Calculated properties

Tc_Al in wurtzite aluminum nitride in P6_3mc, hexagonal (M_tot = 2 μ_B at q = +2, M_tot = 1 μ_B at q = +1) was studied in DD-r2SCAN, where its mass-weighted displacement ΔQ between the charge states (+2/+1) equals 1.55 amu^½ Å and its largest displacement of an atom between the charge states (+2/+1) equals 0.13 Å.
Within HISS, a Nb_Hf-H_i pair in monoclinic hafnia in P2_1/c, monoclinic (total spin moment of 0 μB in the +2 charge state and 1 μB in the +1 charge state, with a metastable structure in the +1 charge state) (remark: the pair isn't bound at some charges) is found to have a mass-weighted displacement ΔQ between the charge states (+2/+1) of 1.31 amu^½ Å and a largest displacement of an atom between the charge states (+2/+1) of 0.11 Å.
Si_i in diamond cubic silicon in Fd-3m, cubic (total spin moment of 1 μB in the +1 charge state and 0 μB in the 0 charge state, with a metastable structure in the +1 charge state) was studied in HSE (remark: one charge is never the lowest (negative U)), where its mass-weighted displacement ΔQ between the charge states (+1/0) equals 5.32 amu^½ Å and its largest displacement of an atom between the charge states (+1/0) equals 0.82 Å.
Co_La in A-lanthana (M_tot = 5 μ_B at q = +1, M_tot = 4 μ_B at q = 0) was studied in HSE, where its mass-weighted displacement ΔQ between the charge states (+1/0) equals 2.61 amu^½ Å and its largest displacement of an atom between the charge states (+1/0) equals 0.14 Å.
Within DD-r2SCAN, P_O in wurtzite zinc oxide (M_tot = 1 μ_B at q = +4, M_tot = 0 μ_B at q = +3) (remark: it has rearranged away from the named sites; one charge is never the lowest (negative U); the same atoms are lower as another defect; an unsure charge correction) is found to have a mass-weighted displacement ΔQ between the charge states (+4/+3) of 9.83 amu^½ Å and a largest displacement of an atom between the charge states (+4/+3) of 1.04 Å.
Within DD-r2SCAN, As_O in corundum (aluminum oxide) (total spin moment of 0 μB in the +3 charge state and 1 μB in the +2 charge state, with a metastable structure in the +2 charge state) (remark: it has rearranged away from the named sites; one charge is never the lowest (negative U)) is found to have a mass-weighted displacement ΔQ between the charge states (+3/+2) of 3.55 amu^½ Å and a largest displacement of an atom between the charge states (+3/+2) of 0.33 Å.
Al on Ge's site next to N on Ge's site in diamond-cubic Ge in Fd-3m (net spin 0 μB at charge 0 and 1 μB at charge -1) was studied in HISS (remark: one charge is never the lowest (negative U)), where its mass-weighted displacement ΔQ between the charge states (0/-1) equals 6.11 amu^½ Å and its largest displacement of an atom between the charge states (0/-1) equals 0.58 Å.
Interstitial Ta in wurtzite GaN in P63mc (net spin 1 μB at charge +2 and 0 μB at charge +1, in a metastable form at charge +1) was studied in HSE (remark: the same atoms are lower as another defect), where its mass-weighted displacement ΔQ between the charge states (+2/+1) equals 6.35 amu^½ Å and its largest displacement of an atom between the charge states (+2/+1) equals 0.60 Å.
Within r²SCAN, a F_O-V_O pair in α-quartz silica (total spin moment of 1 μB in the 0 charge state and 0 μB in the -1 charge state, with a metastable structure in the -1 charge state) is found to have a mass-weighted displacement ΔQ between the charge states (0/-1) of 2.78 amu^½ Å and a largest displacement of an atom between the charge states (0/-1) of 0.34 Å.
Al on C's site in 4H-SiC in P63mc (on the quasi-cubic site of C, net spin 2 μB at charge +3 and 1 μB at charge +2) was studied in HISS (remark: the spin is unsure; the same atoms are lower as another defect), where its mass-weighted displacement ΔQ between the charge states (+3/+2) equals 1.23 amu^½ Å and its largest displacement of an atom between the charge states (+3/+2) equals 0.17 Å.
Ir on Ga's site in zinc-blende GaP in F-43m (net spin 0 μB at charge 0 and 1 μB at charge -1, in a metastable form at charge -1) was studied in HISS (remark: the spin is unsure), where its mass-weighted displacement ΔQ between the charge states (0/-1) equals 1.83 amu^½ Å and its largest displacement of an atom between the charge states (0/-1) equals 0.09 Å.
Within r²SCAN, a Li_Zn-N_O pair in monoclinic IGZO in P2/m, monoclinic (cation-ordered structure, O site coordinated by 2 Ga + 2 Zn, average distance 2.03 Å, total magnetic moment 2 μB for q = +2 and 1 μB for q = +1, metastable configuration for q = +2) (remark: one charge is never the lowest (negative U); one charge would lose its carrier to a band) is found to have a mass-weighted displacement ΔQ between the charge states (+2/+1) of 4.61 amu^½ Å and a largest displacement of an atom between the charge states (+2/+1) of 0.43 Å.
Within HSE, interstitial O near the interface of SiO2 on Si(110) (3.2 Å into the amorphous SiO2 from interface 1, bonded to 2 Si at charge 0, bonded to 1 H + 1 Si at charge -2) (remark: one site in one model; one charge is only metastable; its rebonding leaves an atom further out short of a bond; the defect moves or rebonds away from this site; not converged with the cell's size; this method missed its lab check; includes rebonding) is found to have a mass-weighted displacement ΔQ between the charge states (0/-2) of 10.9 amu^½ Å.
C on O's site in HfZrO4 in Pc (on the O site with 2 Hf + 2 Zr neighbours at a mean 2.19 Å, net spin 0 μB at charge +2 and 1 μB at charge +1, in a metastable form at charge +1) was studied in HISS (remark: it has rearranged away from the named sites; one charge is never the lowest (negative U)), where its mass-weighted displacement ΔQ between the charge states (+2/+1) equals 3.30 amu^½ Å and its largest displacement of an atom between the charge states (+2/+1) equals 0.22 Å.